Calculated properties

amorphous Ga-Zn oxide (Ga:Zn = 5:1), Ga atom (bonded to 4 O; 3.27 Å from the defect) at interstitial H (charge -1; as H on metal; nearest metals Zn at 1.7 Å, Ga at 1.7 Å, Ga at 2.6 Å, Ga at 2.6 Å and Ga at 3.3 Å)
functional: r2SCAN
remark: not checked against measurements; a learned potential made the glass; usually not the lowest form at this charge; without the cell's charged background, about 0.2 eV higher per unit of positive charge; with the core hole its sign may differ
initial-state contribution to the Ga 1s binding energy shift from the average over Ga atoms in the defect-free film: -0.14 eV
ΔEB(Ga 1s, initial state) with respect to the same site in the defect-free cell: -0.16 eV

amorphous In-Ga-Zn oxide (In:Ga:Zn = 3:2:1), Ga atom (bonded to 4 O; to 5 O without the defect; 2.57 Å from the defect) at an O vacancy (charge 0; the missing O was bonded to 1 In and 2 Ga; nearest metals In at 1.7 Å, Ga at 1.8 Å, Ga at 2.6 Å, Ga at 3.1 Å and In at 3.8 Å)
functional: r2SCAN
remark: not checked against measurements; a learned potential made the glass; with the core hole its sign may differ
initial-state contribution to the Ga 1s binding energy shift from the average over Ga atoms in the defect-free film: 0.31 eV
ΔEB(Ga 1s, initial state) with respect to the same site in the defect-free cell: 0.32 eV

amorphous Ga-Zn oxide (Ga:Zn = 2:1), Ga atom (bonded to 4 O; 3.54 Å from the defect) at interstitial H (charge -1; as H on metal; nearest metals Ga at 1.5 Å, Ga at 3.3 Å, Zn at 3.3 Å, Ga at 3.3 Å and Ga at 3.4 Å)
functional: r2SCAN
remark: not checked against measurements; a learned potential made the glass; usually not the lowest form at this charge; includes a lasting rearrangement of the glass; without the cell's charged background, about 0.2 eV higher per unit of positive charge; with the core hole its sign may differ
initial-state contribution to the Ga 1s binding energy shift from the average over Ga atoms in the defect-free film: 0.24 eV
ΔEB(Ga 1s, initial state) with respect to the same site in the defect-free cell: -0.02 eV

amorphous Ga2O3, Ga atom (bonded to 4 O; to 5 O without the defect; 2.23 Å from the defect) at an O vacancy (charge +2; the missing O was bonded to 3 Ga; nearest metals Ga at 2.1 Å, Ga at 2.1 Å, Ga at 2.2 Å, Ga at 3.1 Å and Ga at 3.1 Å)
functional: r2SCAN
remark: not checked against measurements; a learned potential made the glass; without the cell's charged background, about 0.2 eV higher per unit of positive charge; with the core hole its sign may differ
initial-state contribution to the Ga 1s binding energy shift from the average over Ga atoms in the defect-free film: 0.24 eV
ΔEB(Ga 1s, initial state) with respect to the same site in the defect-free cell: 0.72 eV

amorphous InGaO_x (In/Ga = 3/1), Ga atom (bonded to 5 O; 3.25 Å from the defect) at interstitial H (charge -1; as H on metal; nearest metals In at 1.9 Å, In at 1.9 Å, In at 2.4 Å, In at 3.1 Å and In at 3.2 Å)
functional: r2SCAN
remark: not checked against measurements; a learned potential made the glass; usually not the lowest form at this charge; without the cell's charged background, about 0.2 eV higher per unit of positive charge; with the core hole its sign may differ
initial-state contribution to the Ga 1s binding energy shift from the average over Ga atoms in the defect-free film: 0.14 eV
ΔEB(Ga 1s, initial state) with respect to the same site in the defect-free cell: -0.01 eV

amorphous In-Ga-Zn oxide (In:Ga:Zn = 2:3:1), Ga atom (with a share of the trapped electrons; neighbours O at 1.84, 1.88 and 1.88 Å; nearest metal In at 2.51 Å; 3.6 Å from the defect) at interstitial H (charge -1; as a hydroxyl; nearest metals Zn at 2.3 Å, Zn at 2.4 Å, In at 2.6 Å, Ga at 2.6 Å and Ga at 2.7 Å)
functional: r2SCAN
remark: not checked against measurements; a learned potential made the glass; metals trap two of the electrons, and in HSE06 such forms are almost never as stable as charge +1; includes a lasting rearrangement of the glass; without the cell's charged background, about 0.2 eV higher per unit of positive charge; with the core hole its sign may differ
initial-state contribution to the Ga 1s binding energy shift from the average over Ga atoms in the defect-free film: -0.28 eV
ΔEB(Ga 1s, initial state) with respect to the same site in the defect-free cell: 0.16 eV